DFT results

short-circuited CoSi<sub>2</sub>(001)/Hf<sub>0.5</sub>Zr<sub>0.5</sub>O<sub>2</sub>(100)/CoSi<sub>2</sub>(001) heterostructure with Si-terminated CoSi<sub>2</sub> and with Hf<sub>0.5</sub>Zr<sub>0.5</sub>O<sub>2</sub> in the tetragonal P42/nmc phase, 8 cation planes thick, ordered alloy, clamped to the polar phase's lattice, pseudocubic indices, fourfold axis in the plane along the polar phase's long axis, fluorite-type CoSi2 strained to fit the film, abrupt single-domain model, at the narrower of its two interfaces by r2SCAN+rVV10 (remark: not checked against measurements; the electrode is strained by up to 5.1%; the film didn't stay uniform, so its phase and any polarization are only the starting ones; the film reconstructed here) => areal density of contacts from the film's Hf to the electrode's Si 15.1 per nm², shortest length of contacts from the film's Hf to the electrode's Si 2.96 Å, mean length of contacts from the film's Hf to the electrode's Si 3.10 Å
ferroelectric orthorhombic (Pca2_1) HfO<sub>2</sub>(001) sandwiched between short-circuited Si-terminated WSi<sub>2</sub>(001) electrodes, 8 cation planes thick, tetragonal WSi2 strained to fit the film, abrupt single-domain model, polarization counted from cubic fluorite, at the interface that the polarization points away from by r2SCAN+rVV10 (remark: not checked against measurements) => areal density of contacts from the film's Hf to the electrode's Si 9.6 per nm², shortest length of contacts from the film's Hf to the electrode's Si 2.75 Å, mean length of contacts from the film's Hf to the electrode's Si 3.10 Å, areal density of contacts from the film's Hf to the electrode's W 1.9 per nm², shortest length of contacts from the film's Hf to the electrode's W 4.04 Å, mean length of contacts from the film's Hf to the electrode's W 4.04 Å